DFT results

- ZB GaAs, W at an interstitial site (Wᵢ), charge +3, spin 3/2, about Td symmetry, nucleus: As with 4 Ga at 2.44 to 2.45 Å, 8.52 Å from the atom with the most spin, mean of 12 alike: r2SCAN on HSE06 geometries ⁷⁵As NQCC 8.90 MHz, atomic spin population (Voronoi partitioning) 0.003 electrons
- CoPtO2 (space group R-3m), (11-20) top surface, current along [1-100], single crystal with fully diffuse surfaces: r2SCAN + a Boltzmann size-effect model (remark: not checked against measurements; its bulk resistivity comes from a calculation that missed its lab check) thin-film resistivity at 295 K and 5 nm thickness 27.7 μΩ cm, thin-film resistivity at 295 K and 10 nm thickness 14.9 μΩ cm, thin-film resistivity at 295 K and 20 nm thickness 8.46 μΩ cm
- amorphous indium gallium zinc oxide with an atomic ratio of In:Ga:Zn = 3:1:1, O atom (neighbours Ga at 1.83 Å (which has 4 O), Zn at 1.93 Å (4 O), In at 2.16 Å (5 O)), no defects, quench #6, broadening = 1 eV, energy calibrated to expt. ZnO peak: r2SCAN with half a core hole (remark: not checked against measurements; a learned potential made the glass) cross section at the 1st of 2 maxima in the O K-edge NEXAFS spectrum 0.96 Mb, O K-edge XAS intensity at the top of peak 2 of 2 (as a cross section) 1.17 Mb
- bare α-Al2O3(0001), reaction SiH(NMe2)3 → SiH(NMe2)2* + NMe2* (dissociative adsorption), 1.37 nm² cell: rev-vdW-DF2//r2SCAN+rVV10 (remark: not checked against measurements) ΔE_ads of the pre-reaction complex (negative when bound) -2.27 eV, ΔEr (separated reactants → product) at the best site found -2.78 eV